Crystal; Space group; Functional; Result
Au1 Ga2 Li1; Fm3̄m; the learned potential PET-MAD, at its own relaxed structure and not DFT's; "equilibrium volume predicted by a machine-learned interatomic potential 15.65 Å³ per atom; MLIP formation energy (MLIP-relaxed structures) -0.313 eV per atom; formation energy with respect to competing phases, with relaxations and energies from the same ML interatomic potential 73 meV atom⁻¹"
In1 Te3 Y1; R3m; optB86b-vdW; cell volume per atom 35.8 Å³ per atom
Al16 Cu9; Fm3̄m; r²SCAN; "crystallographic density Dx 4.37 g cm⁻³; signed distance to the hull of all other phases (positive above) 2 meV atom⁻¹; cohesive energy 3.91 eV per atom; electronic DOS g(EF) 0.25 per eV per atom"
Cl3 Cs1 Hg1; P4/mbm; HSE; calculated electronic band gap 1.35 eV